Simulation summary

We ran DFT (r2SCAN) on intermetallic ZrPdPtAl [F-43m] and found that its density of electronic states at εF is 0.57 per eV per atom.
When La4ZnGe3 (lanthanum zinc germanide) [Pmm2] is calculated with DFT (r2SCAN), the density of electronic states at εF is 0.47 per eV per atom.